an Ir(111) coating on orthorhombic perovskite-structured CaTiO3(001) was studied in r²SCAN+rVV10 (remark: this method failed a lab check: a work of adhesion's change between two substrates), where its work of separation equals 1.09 J/m², its work of adhesion (at most twice the metal's surface energy) equals 1.09 J/m² and its contact angle equals 129 degrees.

the hexagonal PdTe(10-11)/hexagonal CdSe(10-10) interface was studied in r²SCAN+rVV10 (remark: this method failed a lab check: work of separation), where its work of separation equals 0.60 J/m².